Calculated properties

Hf on Al's site next to a vacancy of O in α-Al2O3 (space group R-3c) (charge -1, spin 1, about C1 symmetry) was studied in PBEsol on HSE06 geometries (remark: the ground state is unsure), where its total spin-up minus spin-down population of the Al atoms equals 0.55 electrons, its total spin-up minus spin-down population of the Hf atoms equals 0.91 electrons and its total spin-up minus spin-down population of the O atoms equals 0.54 electrons.

interstitial H near the interface of HfO2 on In-terminated InAs(001) (4.7 Å into the amorphous HfO2 from interface 2, the lower cation-terminated (001) face of InAs against HfO2, bonded to 1 O at charge +1, bonded to 2 Hf at charge -1) was studied in HISS (remark: one site in one model; the same calculation in HSE06 missed its lab check), where its Hubbard U of the defect level, U_eff, with q = 0 as the middle charge state equals -3.45 eV.